Computed values

Compound	Space group	System	Theory	Remark	Result
molybdenum monophosphide (MoP)	#187	vacancy-assisted Re migration, on Mo's site, paired with a vacancy of Mo	PBEsol on r²SCAN geometries	not checked against measurements; activation energies built on it missed their lab check	migration barrier (within the (001) plane) 4.11 eV; upper bound on the migration barrier (in all three dimensions) 5.85 eV; top of the highest hop in which the guest moves (above the lowest guest-vacancy pair) 4.09 eV
zirconium(IV) carbide (ZrC)	#225	Pt interstitial migration	r2SCAN	not checked against measurements	migration barrier (in all three dimensions) 2.48 eV; solution energy at the highest saddle (against bulk Pt) 8.30 eV; energy of the true interstitial above the lowest form, where it takes a host atom's site 2.12 eV; migration barrier as a true interstitial, never resting on a host atom's site 0.37 eV